{"compound": "HI adsorbed on the Ru(0001) surface precovered with 9.8 × 10^14 CO/cm²", "system": "supercell area of 1.02 nm²", "method": "r²SCAN+rVV10//rev-vdW-DF2", "remark": "the same calculation in rev-vdW-DF2 missed its lab check on clean surfaces; an adsorbed state may be short-lived", "change in E_ads with respect to the pristine surface (positive = less strongly bound) [eV]": 0.11}
{"compound": "amorphous In-Zn-O with In:Zn = 1:1", "system": "O atom (bonded to 1 In and 3 Zn; 3.55 Å from the defect) at interstitial H (charge +1; as a hydroxyl; nearest metals Zn at 2.5 Å, Zn at 2.5 Å, Zn at 2.5 Å, In at 2.7 Å and In at 2.8 Å)", "method": "HSE06 on r²SCAN geometries", "remark": "such values missed their lab check; a learned potential made the glass; includes a lasting rearrangement of the glass", "¹⁷O QCC (C_Q) [MHz]": 1.73}